Calculated properties

We ran DFT-PBEsol on RbLaTl2I6 (space group R3) and found that its C13 is 8.64 GPa, its C33 is 10.50 GPa, its C44 is 3.47 GPa, its νH is 0.403, its longitudinal acoustic velocity (polycrystalline average) is 1.679 km/s and its aggregate shear-wave velocity VS is 0.678 km/s.
We ran DFT (LDA) on Ca4BiTe2I (space group #139) and found that its C13 is 13.01 GPa, its C33 is 80.91 GPa, its C44 is 18.40 GPa, its νH is 0.233, its longitudinal acoustic velocity (polycrystalline average) is 3.811 km/s and its aggregate shear-wave velocity VS is 2.249 km/s.